DFT results

r2SCAN (VASP) run on Si (space group Fd-3m, no. 227), In substituting for Si at an extrinsic stacking fault (ESF) on (111), charge -1 finished: Bader charge of In at the site nearest the fault plane = 0.2 e, distance from In on the site closest to the fault plane to its nearest Si neighbor = 2.510 Å, In off-site displacement (site nearest the fault plane) = 0.01 Å, net atomic charge of In from Bader analysis, far from the fault = 0.2 e, distance from In to its nearest Si neighbor in the bulk-like region far from the fault = 2.511 Å, In off-site displacement (far from the fault plane) = 0.00 Å
optB88-vdW//rev-vdW-DF2 run on the reaction Rh(CH3C(O)CHC(CH2)O)(acac)* → Rh(acac)* + CH3C(O)CHC(CH2)O* on Rh(211), acac: acetylacetonate (remark: this method puts whole depositions too far uphill) finished: ΔE of reaction with adsorbates at infinite separation = -0.18 eV
LAK with a full core hole on r2SCAN geometries run on amorphous InGaZnO₄, O atom (neighbours Ga at 1.84 Å (which has 4 O), Ga at 1.85 Å (4 O), In at 2.21 Å (6 O)), defect-free, quenched sample 8, 1 eV broadening, energy scale calibrated to ZnO's measured peak (remark: such values missed their lab check; a learned potential made the glass) finished: onset energy of the oxygen K-edge NEXAFS spectrum at the 0.25 Mb level = 532.51 eV, O K-edge XAS centroid (528–548 eV) = 538.29 eV, E_peak (O K-edge XAS, peak 1 of 2) = 535.0 eV, O K-edge photoabsorption peak location (no. 2 of 2) = 545.5 eV
PBEsol on HSE06 geometries run on alpha-quartz SiO₂ (space group P3₂21, no. 154), As atom occupying a Si lattice site adjacent to the O self-interstitial, charge 0, spin 1/2, about C1 symmetry, nucleus: Si with 4 O at 1.61 to 1.62 Å, 2.98 Å from the atom with the most spin finished: integrated spin magnetization in the atom's Voronoi volume = -0.001 electrons
ωB97M-V//r2SCAN+rVV10 run on HfF₄(100) with a single HfF₄ unit added, reaction Hf* + 4 F* + 2 Hacac(g) → HfF2(acac)2(g) + 2 HF(g) at the added Hf atom (originally bonded to 6 F), 1.52 nm² cell (remark: r2SCAN+rVV10 missed its lab check on which materials etch) finished: total reaction energy per atom removed = 1.41 eV
transition-state theory on HSE06-D3(BJ)//r2SCAN+rVV10 run on amorphous HfO2 with 6.7 OH per nm², reaction AcOH → OAc* + H* (by O-H scission; AcOH = acetic acid), 1.19 nm² cell, gas at 10 Pa (remark: r2SCAN+rVV10 missed its lab check on sticking probabilities; no saddle was found; one patch of a glass that a learned potential made; other bonds change too; the product can fall back, so it assumes a further step that takes 1 s) finished: log₁₀ of the net reaction rate per surface site (s⁻¹) at 150 °C, side reactions ignored = 3.1, log₁₀ of the net reaction rate per surface site (s⁻¹) at 250 °C, side reactions ignored = 0.0, log₁₀ of the net reaction rate per surface site (s⁻¹) at 350 °C, side reactions ignored = -2.2, log₁₀ of the net reaction rate per surface site (s⁻¹) at 450 °C, side reactions ignored = -3.7
rev-vdW-DF2//r2SCAN+rVV10 run on bare (0001) face of ruthenium, reaction [C3H7O]* + HfCl4 → Cl* + [C3H7O]HfCl3 at a full inhibitor layer of isopropanol (bound by iPrOH → C3H7O* + ½ H2; 3.8 per nm²), 1.57 nm² cell (remark: not checked against measurements; from a constrained structure, not a true saddle; the top may be a constrained point on the way into the layer) finished: ETS − E(separated reactants) = 0.31 eV
harmonic transition-state theory on rev-vdW-DF2 run on CH₂* → CH* + H* on Pt(111) (remark: this method missed its lab check on barriers) finished: log10(kf/s⁻¹) at 200 °C = 12.1, log10(kf/s⁻¹) at 300 °C = 12.3, log10(kf/s⁻¹) at 400 °C = 12.4, log10 of the reverse rate constant in s⁻¹ at 300 °C, per site at unit coverages = 5.8
DD-PBE0 on r2SCAN geometries run on Al_i in amorphous ZrSiO₄, Fermi level at mid-gap (remark: not checked against measurements; a learned potential made the glass) finished: energetically favoured charge state = 3 e
HSE06-D3(BJ)//r2SCAN+rVV10 run on α-Al₂O₃(0001), hydroxylated, 15.3 bridging OH groups/nm², reaction (O)2Al(OiPr)* + H2O → (O)2Al(OH)* + iPrOH (co-reactant's ligand exchange; following O-H* + AlMe2(OiPr) → O-AlMe(OiPr)* + CH4 and then O-H* + O-AlMe(OiPr)* → (O)2Al(OiPr)* + CH4; the grafted Al is bonded to one Al, two O and one OH of the surface), 1.37 nm² cell (remark: r2SCAN+rVV10 missed its lab check on barriers) finished: activation energy from the adsorbed state = 0.63 eV, saddle-point energy relative to the separated reactants = -0.09 eV, activation energy of the reverse reaction starting from the adsorbed products = 0.38 eV, ΔE‡_overall, largest rise from any state to a subsequent one, desorption step included = 0.92 eV
DFT (r2SCAN) run on the Sc-rich antiphase boundary on (1 0 0) with displacement vector 1/2[1 -1 0] in L12 Al3Sc (remark: not checked against measurements) finished: specific energy of the antiphase boundary, referenced to an elemental aluminum reservoir = 1.065 J/m2
r2SCAN+rVV10//rev-vdW-DF2 run on reaction Al(N(CH3)2)(CH3)* → Al(N(CH3)2)* + CH3* on Mo(111) (remark: this method puts whole depositions too far uphill) finished: ΔE of reaction with adsorbates at infinite separation = -0.08 eV